{"formula": "appearance of Cl⁺ from gaseous Te(SiH3)Cl under electron impact (co-products: Te(SiH3) + 2 e⁻)", "xc": "r2SCAN-D4//ωB97X-D3(BJ)", "remark": "not checked against measurements", "thermochemical onset at 0 K [eV]": 15.53}